iron distannide (No. 69), -1% uniaxial strain along [001] / DFT (PBE) / longest distance from Sn to its first shell of neighbours: 3.489 Å / mean transverse strain: 0.203 %
GeSn3Si2N8 (C2), -1.5% biaxial strain in the (001) plane / DFT (PBEsol) / longest distance from Sn to its first shell of neighbours: 2.072 Å / strain normal to the (001) plane: 0.678 %
Sn2Ge3Si3 (Cm), -2.4% uniaxial strain along [100] / DFT (PBEsol) / longest distance from Sn to its first shell of neighbours: 2.740 Å / mean transverse strain: 0.510 %
HfSnO4 (No. 65), +1.6% biaxial strain in the (100) plane / DFT (PBE) / longest distance from Sn to its first shell of neighbours: 2.134 Å / strain normal to the (100) plane: -0.668 %
Si4Ge3Sn (Pm), -1% biaxial strain in the (001) plane / DFT (PBEsol) / longest distance from Sn to its first shell of neighbours: 2.601 Å / strain normal to the (001) plane: 0.589 %
SnSi5Ge5C (No. 6), +1% uniaxial strain along [100] / DFT (PBEsol) / longest distance from Sn to its first shell of neighbours: 2.222 Å / mean transverse strain: -0.256 %
Si3Ge2Sn (No. 44), +0.5% biaxial strain in the (001) plane / DFT (PBE) / longest distance from Sn to its first shell of neighbours: 2.619 Å / strain normal to the (001) plane: -0.381 %
ordered Sn0.5Si1.5GeC (No. 6), +0.8% biaxial strain in the (010) plane / DFT (r2SCAN) / longest distance from Sn to its first shell of neighbours: 2.260 Å / strain normal to the (010) plane: -0.372 %
Au4PbSnP4 (Amm2), at 2 GPa / DFT (PBE) / longest distance from Sn to its first shell of neighbours: 3.294 Å / change in volume: -2.345 %
ordered Sn0.125Ge0.875 (No. 8), +2% biaxial strain in the (001) plane / DFT (PBEsol) / longest distance from Sn to its first shell of neighbours: 2.661 Å / strain normal to the (001) plane: -1.318 %